1. low-density a-InGaZnO4 model with ρ = 4.75 g·cm⁻³, metal atom (of those within 4 Å) whose 1s level changes most at interstitial H (charge +1): r2SCAN ΔSCF (remark: not checked against measurements; a learned potential made the glass; without the cell's charged background, about 0.2 eV higher per unit of positive charge; some sites aren't minima in HSE06; some sites include a lasting rearrangement of the glass) Zn 2p XPS binding-energy shift from the element's average in the defect-free film (mean over 11 Zn-occupied sites) 0.36 eV, minimum Zn 2p core-level binding-energy shift over 11 Zn sites (relative to the Zn mean in the defect-free film) -0.20 eV, shift in Zn 2p core-electron binding energy (ΔCEBE) from the Zn average of the film without defects, maximum of 11 zinc sites 0.91 eV, mean shift in Zn 2p core-electron binding energy (ΔCEBE) across the 4 sites whose first coordination shell is 3 O, measured from the Zn average in the defect-free film 0.63 eV, mean shift in Zn 2p core-electron binding energy (ΔCEBE) across the 7 sites whose first coordination shell is 4 O, measured from the Zn average in the defect-free film 0.20 eV